Calculated properties

reaction MoI4* + SiCl3* → MoI3* + SiCl3I* on Si-terminated hexagonal MoSi2(10-11) / optB88-vdW//rev-vdW-DF2 (remark: the same calculation in rev-vdW-DF2 missed its lab check; the surface itself rearranges; close to its periodic image, so may depend on the cell's size; only an estimate, as no saddle converged; further bonds break past the saddle) / activation barrier from the separately adsorbed reactants 0.60 eV
six-coordinate site of α-AlF<sub>3</sub>(01-12), ligand transfer F* + TiCl4 → Cl* + TiFCl3, which hands Cl to a top Al atom (originally bonded to 6 F), periodic surface cell, 1.92 nm² in area / HSE06-D3(BJ)//r2SCAN+rVV10 (remark: r2SCAN+rVV10 missed its lab check on barriers; a higher saddle may lie on the way; a lower path may exist) / activation barrier (from the adsorbed state) 1.38 eV / transition-state energy (relative to the separated reactants) -0.11 eV / reverse barrier (from the adsorbed products) 0.90 eV / overall barrier (largest rise from any state to a later one, desorption included) 1.60 eV
isolated Co⁰–I⁰ atom pair, for the lowest-energy unrestricted determinant found / scalar-relativistic Hartree-Fock (remark: unlike r2SCAN's) / net number of unpaired spins (0.35 Å apart) 2 / net number of unpaired spins (0.4 Å apart) 0.00 / net number of unpaired spins (1.2 Å apart) 0.00 / net number of unpaired spins (1.8 Å apart) 4 / net number of unpaired spins (2 Å apart) 4 / net number of unpaired spins (2.2 Å apart) 4
gaseous 1,2,4-triazole, N atom (bonded to C and N), isolated molecule / r2SCAN+rVV10 / bond length N-C 1.32 Å / bond length N-N 1.35 Å
isolated Ga⁰–Ge⁰ atom pair, lowest state found, referenced to the free atoms / scalar-relativistic LDA (remark: not checked against measurements) / interaction energy (0.25 Å apart) 10088.7 eV / interaction energy (0.3 Å apart) 6654.4 eV / interaction energy (0.35 Å apart) 4392.9 eV / interaction energy (0.4 Å apart) 2997.7 eV / interaction energy (0.45 Å apart) 2132.5 eV / interaction energy (0.5 Å apart) 1557.1 eV
solution-phase reaction H<sub>3</sub>PO<sub>4</sub> + SiH<sub>3</sub>(OH) → H<sub>2</sub>O + P(O)(OH)<sub>2</sub>(OSiH<sub>3</sub>) (solvent: water), in pure water, 1 M undissociated molecules, continuum solvation only / r2SCAN-D4/SMD//B3LYP-D4 (remark: checked against only a few measurements) / Gibbs energy of reaction at 25 °C 4.7 kJ/mol
InGaZnO<sub>4</sub> (P2/m), Se replacing O (SeO), ordered cation arrangement, at the O site with 1 Ga and 3 In nearest neighbours, mean distance 2.15 Å, net magnetization 1 μB in charge state +3 and 0 μB in charge state +2, metastable structure in charge state +2 / DD-r2SCAN + one-dimensional multiphonon theory with HSE06 coupling (remark: it has rearranged away from the named sites; one charge is never the lowest (negative U); an unsure charge correction; one vibration describes it poorly; other routes probably dominate; such values missed their lab check badly, and real capture can be far faster) / direct multiphonon capture cross-section at 300 K (electron capture at charge +3) 2.5e-17 cm²
aqueous complex formation ([Hg(H<sub>2</sub>O)<sub>6</sub>]^2+ + CH<sub>2</sub>N<sub>5</sub>^- = [Hg(CH<sub>3</sub>N<sub>5</sub>)(OH)(H<sub>2</sub>O)<sub>2</sub>]^+ + 3 H<sub>2</sub>O), ligand, in any protonation state: 5-aminotetrazolate / DLPNO-CCSD(T)/CBS//B3LYP-D4 plus ωB97M-V/SMD solvation with no outer waters (remark: the same calculation in ωB97M-V/SMD missed its lab check; the method's mean absolute error on like measurements is 9.5 log units) / log10 of the binding constant at 25 °C 18.8